Q: What does ωB97X-D3(BJ) give for the gas-phase silylation Ni(tmeda)Cl2 + SiH4 → Ni(tmeda)(SiH3)Cl + HCl (tmeda: tetramethylethylenediamine)?
A: The length of the newly formed Ni–Si bond in the first product is 2.22 angstrom, the Mayer bond order of the new Ni-Si bond in the first product is 0.95, the q_Hirshfeld(Ni) in product 1 is -0.04 e, the r_H–Cl (new bond in product 2) is 1.28 angstrom and the Mayer bond order (MBO) of the newly formed H–Cl bond in the second product is 0.99.